* Cr2PdTe6 [P-31m], uniaxial [11-20] strain of +1%: rev-vdW-DF2 unit-cell parameter a 6.723 Å, c-axis lattice parameter 5.770 Å, D_calc 7.124 g cm⁻³, average nearest-neighbor distance ⟨d_NN⟩ 2.686 Å, shortest Cr nearest-neighbour distance 2.679 Å, longest Cr–X distance (X = first-shell neighbor) 2.684 Å
* NbOBrI2 [C2/m]: GW (G0W0 from r2SCAN) calculated band gap 2.04 eV